Simulation summary

HSE06 predicts that Mg_{B} in zinc-blende BN (charge +1, spin 1, about C3v symmetry, nucleus: B with 4 N at 1.53 to 1.57 Å, 1.53 Å from the atom with the most spin, mean of 6 alike) (remark: probably depends on the cell's size) has a C_Q(¹¹B) of -0.30 MHz, an asymmetry of the EFG tensor of 0.74, a N↑ − N↓ in the atom's Voronoi cell of -0.002 electrons, a s contribution to the site's PAW-sphere spin magnetisation of -0.003 electrons and a N_p↑ − N_p↓ in the atom's PAW sphere of -0.003 electrons.